First-principles data

| formula | space group | functional | transverse speed of sound in a polycrystal [km/s] | elastic Debye temperature [K] |
|---|---|---|---|---|
| Al4PN3 | Cm | GGA-PBEsol | 5.085 | 725.0 |
| trigonal YInN$_{2}$ | P3m1 | PET-MAD-S 1.6+D3(BJ) (machine-learned potential) | 3.680 | 512.8 |